First-principles data

BP (No. 194); HSE06 (remark: doubtful: it includes the strain energy of another functional's geometry); E − EZB 1364 meV per atom